With BEEF-vdW, we obtain for a neutral In vacancy in Au6In2Sn [C2/m] (27-atom cell, from the pure elements) (remark: doubtful: it includes the strain energy of another functional's geometry) a formation energy of 0.05 eV.
With r²SCAN, we obtain for a neutral missing Co atom in CoIr₂Mo [Amm2] (relative to the pure elements, supercell of 32 atoms) (remark: doubtful) a formation energy of 1.96 eV.
Calculations on the (11-20) surface plane of Al₂WTi₃C₂ [P3m1] (4.5 Å thick film) with r²SCAN yield a mean NN distance of 2.199 Å, a slab thickness between the outermost nuclei of 3.035 Å and a minimum nearest-neighbour distance of 1.990 Å.
With PBEsol, we obtain for In4GaNAs4 [I-4] an E_form of -0.14 eV atom⁻¹.
Calculations on Al₄GaP₂As₃ [R3m] with rMGGAC yield a reciprocal of the direction-averaged inverse hole effective mass of 0.331 m_e.
Calculations on the (100) surface plane of NbTaSe₈ [P422] (5.9 Å thick film) with PBEsol yield a workfunction of 4.61 eV.
Calculations on the (100) surface plane of FeScSi [I4/mmm] (7.7 Å thick film) with PBEsol yield a workfunction of 4.28 eV.
Calculations on the (11-20) surface of TiPd4Al3 [R-3m] (8.7 Å film) with HSE06 yield a workfunction of 4.60 eV.
Calculations on Sn₂Co [I4/mcm] with optB88-vdW yield a density of states N(E) averaged over approximately EF ± 0.4 eV of 0.575 states/eV per atom.
With HSE06, we obtain for Li₂CsSb [Pmmn] an E_form of -0.66 eV atom⁻¹.
With r²SCAN, we obtain for Fe substituting for Ni in VNiP [P-62m] (1 in 9) (remark: doubtful: the average over energy may be far from the value at the Fermi level itself, and can even change the other way) a density of states N(E) averaged over approximately EF ± 0.4 eV of 0.870 states/eV per atom.
With r²SCAN, we obtain for the (110) surface plane of Al₅NiPd₄ [P4/mmm] (6.3 Å thick film) a mean NN distance of 2.549 Å, a slab thickness between the outermost nuclei of 4.390 Å and a minimum nearest-neighbour distance of 2.379 Å.
Calculations on a neutral missing Sn atom (site 2 of 3) in Sn₃Ge₇Si₆ [Cm] (simulation box of 32 atoms) with r²SCAN yield an average outward breathing displacement of the defect's nearest neighbours of -0.749 Å and a largest host-atom relaxation distance of 2.639 Å.
With r²SCAN+D3(BJ), we obtain for the (11-20) surface plane of Al₃InP₃Sb [R3m] (8.1 Å thick film) a valence band maximum below the vacuum level of 5.39 eV.
Calculations on Lu substituting for Sc (site 2 of 2) in Sc₄Y₃LaO₁₂ [Pm] (on 1 of 8 sublattice sites) with DD-r²SCANH yield a calculated largest energy gap near the Fermi level of 6.974 eV and a calculated highest occupied to lowest unoccupied eigenvalue gap of 6.974 eV.
With PBEsol, we obtain for a neutral missing Au atom in InAu₃ [Pm-3m] (Au-rich case, periodic cell with 32 atoms) (remark: doubtful) a formation energy of 0.17 eV.